Calculated properties

LAK on r²SCAN geometries gives an O atom (bonded to 4 In; 3.68 Å from the defect) at interstitial H (charge +1; as a hydroxyl; nearest metals In at 2.8 Å, Zn at 2.8 Å, In at 2.9 Å, Ga at 3.4 Å and In at 3.7 Å) in amorphous In-Ga-Zn-O (In:Ga:Zn = 10:1:1) (remark: such values missed their lab check; a learned potential made the glass; includes a lasting rearrangement of the glass) a ¹⁷O NMR quadrupolar coupling parameter C_Q of -2.29 MHz.

HSE06 on r²SCAN geometries predicts that an O atom (bonded to 2 Ga and 1 Zn; 3.15 Å from the defect) at an O vacancy holding one H (charge +1; as H on metal; the missing O was bonded to 3 Ga; nearest metals Ga at 1.7 Å, Ga at 2.3 Å, Ga at 2.5 Å, Ga at 2.9 Å and Ga at 3.3 Å) in amorphous gallium zinc oxide with an atomic Ga:Zn ratio of 5:1 (remark: such values missed their lab check; a learned potential made the glass) has a ¹⁷O NMR quadrupolar coupling parameter C_Q of 5.31 MHz.

HSE06 on r²SCAN geometries gives an O atom (neighbours Ga at 1.86 Å (which has 4 O), Ga at 1.93 Å (5 O), In at 2.24 Å (6 O); 2.55 Å from the defect) at interstitial H (charge -1; as H on metal; nearest metals Ga at 1.7 Å, Zn at 1.7 Å, Ga at 2.5 Å, In at 3.5 Å and In at 3.6 Å) in amorphous In-Ga-Zn-O (In:Ga:Zn = 2:3:1) (remark: such values missed their lab check; a learned potential made the glass; usually not the lowest form at this charge; includes a lasting rearrangement of the glass) a ¹⁷O NMR quadrupolar coupling parameter C_Q of 3.69 MHz and an EFG asymmetry parameter η of 0.62.

HSE06 on r²SCAN geometries predicts that an O atom (bonded to 4 Zn; 2.94 Å from the defect) at an O vacancy (charge 0; the missing O was bonded to 4 Zn; nearest metals Zn at 1.5 Å, Zn at 1.5 Å, Zn at 1.9 Å, Zn at 2.4 Å and Zn at 3.4 Å) in amorphous Ga-Zn oxide (Ga:Zn = 1:5) (remark: such values missed their lab check; a learned potential made the glass) has a ¹⁷O NMR quadrupolar coupling parameter C_Q of 1.84 MHz.

LAK on r²SCAN geometries predicts that an O atom (bonded to 1 Ga and 3 Zn at 1.86 to 2.11 Å) in amorphous gallium zinc oxide with an atomic Ga:Zn ratio of 1:2 (pristine, quenched model 3) (remark: such values missed their lab check; a learned potential made the glass; the sign means little, as η is near 1) has a ¹⁷O NMR quadrupolar coupling parameter C_Q of -3.19 MHz.

LAK on r²SCAN geometries predicts that an O atom (bonded to 3 Ga; 3.37 Å from the defect) at interstitial H (charge -1; as a hydroxyl; nearest metals Ga at 2.5 Å, Ga at 2.6 Å, Ga at 2.9 Å, Ga at 3.2 Å and Ga at 3.2 Å) in amorphous Ga2O3 (remark: such values missed their lab check; a learned potential made the glass; it may ionize in a larger cell; metals trap two of the electrons) has a ¹⁷O NMR quadrupolar coupling parameter C_Q of 5.29 MHz.

HSE06 on r²SCAN geometries predicts that an O atom (bonded to 2 In and 2 Ga; 3.45 Å from the defect) at interstitial H (charge -1; as a hydroxyl; nearest metals In at 2.5 Å, Ga at 2.7 Å, In at 2.8 Å, In at 2.8 Å and In at 3.1 Å) in amorphous indium gallium oxide with an atomic In:Ga ratio of 3:1 (remark: such values missed their lab check; a learned potential made the glass; metals trap two of the electrons, and in HSE06 such forms are almost never as stable as charge +1) has a ¹⁷O NMR quadrupolar coupling parameter C_Q of 1.68 MHz.

LAK on r²SCAN geometries predicts that an O atom (bonded to 3 Ga at 1.86 to 1.95 Å) (the higher in coupling of 2 such) in amorphous In-Ga oxide (In:Ga = 1:5) (defect-free, quenched sample 7) (remark: such values missed their lab check; a learned potential made the glass) has a ¹⁷O NMR quadrupolar coupling parameter C_Q of 4.99 MHz.

r²SCAN gives an O atom (neighbours Ga at 1.85 Å (which has 4 O), Ga at 1.86 Å (4 O), Ga at 1.96 Å (5 O); 3.0 Å from the defect) at an O vacancy (charge +2; the missing O was bonded to 3 Ga; nearest metals Ga at 2.2 Å, Ga at 2.6 Å, Ga at 2.6 Å, Ga at 3.1 Å and Ga at 3.2 Å) in amorphous indium gallium oxide with an atomic In:Ga ratio of 1:2 (remark: such values missed their lab check; a learned potential made the glass; includes a lasting rearrangement of the glass) a ¹⁷O NMR quadrupolar coupling parameter C_Q of 6.05 MHz and an EFG asymmetry parameter η of 0.65.

r²SCAN gives an O atom (bonded to 2 In, 1 Ga and 1 Zn; 3.49 Å from the defect) at an O vacancy with one H 2.3 Å away (charge -1; as H on metal; the missing O was bonded to 2 In and 2 Ga; the metals nearest to the vacant site are In at 1.8 Å, Ga at 2.2 Å, In at 2.4 Å, Ga at 2.4 Å and In at 2.8 Å) in amorphous In-Ga-Zn-O (In:Ga:Zn = 3:2:1) (remark: such values missed their lab check; a learned potential made the glass; metals trap two of the electrons, and in HSE06 such forms are almost never as stable as charge +1; the sign means little, as η is near 1) a ¹⁷O NMR quadrupolar coupling parameter C_Q of 2.22 MHz and an EFG asymmetry parameter η of 0.93.

HSE06 on r²SCAN geometries gives an O atom (bonded to 2 Ga and 2 Zn; 3.06 Å from the defect) at an O vacancy with one H 3.6 Å away (charge -1; as H on metal; the missing O was bonded to 4 Zn; the metals nearest to the vacant site are Zn at 1.6 Å, In at 1.6 Å, Zn at 1.9 Å, Zn at 3.3 Å and Zn at 3.5 Å) in amorphous In-Ga-Zn-O (In:Ga:Zn = 1:3:6) (remark: such values missed their lab check; a learned potential made the glass; metals trap two of the electrons, and in HSE06 such forms are almost never as stable as charge +1; the sign means little, as η is near 1) a ¹⁷O NMR quadrupolar coupling parameter C_Q of -3.42 MHz.

HSE06 on r²SCAN geometries gives an O atom (bonded to 2 In and 2 Zn; 2.77 Å from the defect) at interstitial H (charge -1; as a hydroxyl; nearest metals Zn at 2.3 Å, Zn at 2.5 Å, Zn at 2.7 Å, In at 2.7 Å and In at 2.7 Å) in amorphous indium zinc oxide with an atomic In:Zn ratio of 1:3 (remark: such values missed their lab check; a learned potential made the glass; it may ionize in a larger cell; metals trap two of the electrons, and in HSE06 such forms are almost never as stable as charge +1; the sign means little, as η is near 1) a ¹⁷O NMR quadrupolar coupling parameter C_Q of 2.98 MHz.

HSE06 on r²SCAN geometries predicts that an O atom (bonded to 2 In and 1 Zn; to 3 In and 1 Zn without the defect; 2.44 Å from the defect) at interstitial H (charge -1; as H on metal; nearest metals In at 1.9 Å, In at 2.0 Å, Zn at 2.7 Å, In at 2.9 Å and In at 3.5 Å) in amorphous In-Zn oxide (In:Zn = 5:1) (remark: such values missed their lab check; a learned potential made the glass; usually not the lowest form at this charge; includes a lasting rearrangement of the glass; the sign means little, as η is near 1) has a ¹⁷O NMR quadrupolar coupling parameter C_Q of 3.17 MHz.

LAK on r²SCAN geometries predicts that an O atom (bonded to 3 Ga; 3.14 Å from the defect) at an O vacancy holding two H (charge 0; as two H on metals; the missing O was bonded to 3 Ga; nearest metals Ga at 1.6 Å, Ga at 2.1 Å, Ga at 2.4 Å, In at 3.3 Å and Ga at 3.4 Å) in amorphous indium gallium oxide with an atomic In:Ga ratio of 1:1 (remark: such values missed their lab check; a learned potential made the glass; includes a lasting rearrangement of the glass) has a ¹⁷O NMR quadrupolar coupling parameter C_Q of 4.83 MHz.

HSE06 on r²SCAN geometries gives an O atom (bonded to 2 Ga and 2 Zn; 2.90 Å from the defect) at an O vacancy holding one H (charge -1; as H on metal; the missing O was bonded to 2 Ga and 1 Zn; nearest metals Ga at 1.4 Å, Zn at 1.8 Å, Ga at 2.2 Å, Ga at 3.1 Å and Ga at 3.2 Å) in amorphous gallium zinc oxide with an atomic Ga:Zn ratio of 2:1 (remark: such values missed their lab check; a learned potential made the glass; metals trap two of the electrons) a ¹⁷O NMR quadrupolar coupling parameter C_Q of -4.86 MHz.

r²SCAN with semicore states predicts that an O atom (bonded to 2 In and 2 Zn at 2.04 to 2.28 Å) in amorphous In-Zn oxide (In:Zn = 1:2) (defect-free, quenched sample 5) (remark: such values missed their lab check; a learned potential made the glass) has a ¹⁷O NMR quadrupolar coupling parameter C_Q of -2.78 MHz.